Computed values

When GaTl$_{2}$Cs$_{3}$O$_{6}$ in C2/m (biaxially strained by +0.75% in the (010) plane) is calculated with HSE06, the calculated smallest direct gap is 2.542 eV, the energy relative to the unstrained cell is 0.557 meV/atom and the mean in-plane stress, positive in tension is 0.842 GPa.

We ran LDA on C10H8I2N2Pt in C2/c (at 0.5 GPa) and found that its hole mass (harmonic mean over directions) is 3.052 m_e.